Computed values

Task: estimate the DFT-PBE result for CuPtAsI (P3m1).
Answer: near-Fermi-level density of states (DOS, window half-width ≈ 0.2 eV) 0.587 states/eV per atom and average band velocity magnitude at E$_F$ 3.593 10⁵ m/s

Q: What does PET-OMat-S+D3(BJ) (machine-learned potential) give for ordered HfS$_{1.5}$Se$_{0.5}$ (P3m1)?
A: The volume per atom is 22.2 Å³ per atom.

Task: estimate the PBE+D3(BJ) result for ordered W$_{0.5}$Mo$_{0.5}$S$_2$ (P-6m2) (+2% [1-100] uniaxial strain, lateral dimensions fixed).
Answer: softest optical mode frequency at q = 0 (negative if unstable) 32.32 cm⁻¹, ⟨ε$_∞$⟩ 12.24 and directionally averaged long-wavelength refractive index 3.499

Q: What does DFT-PBE give for Sc2GaAlN4 (Cm) (-4.5% biaxial strain in the (001) plane, other dimensions held)?
A: The mean nearest-neighbour distance is 2.051 Å, the min. N–1NN distance is 1.996 Å and the distance from N to its farthest first-shell neighbor is 2.313 Å.

Q: What does DFT-PBE give for Mg$_4$As$_2$O$_9$ (P-3) (pressurized to 4 GPa)?
A: The (V − V$_0$)/V$_0$ is -2.586 %.

Task: estimate the vdW-DF result for MgTaO$_3$ (Pm-3m).
Answer: volume per atom 13.0 Å³ per atom

Q: What does WC give for TiGeSi (C2/c)?
A: The near-Fermi-level density of states (DOS, window half-width ≈ 0.2 eV) is 0.364 states/eV per atom.

Task: estimate the DFT-PBE result for ordered Hf$_{1.5}$Zr$_{0.5}$CN (C2/m) (-1.2% biaxial strain parallel to (001)).
Answer: volume per atom 12.0 Å³ per atom